DFT results

According to r2SCAN+rVV10 with HSE06 band edges, I-42d CdGeAs2(100) on P63/mmc LiO(0001) has a valence band step from LiO to CdGeAs2 of 0.856 eV and a conduction band step from LiO to CdGeAs2 of -3.05 eV.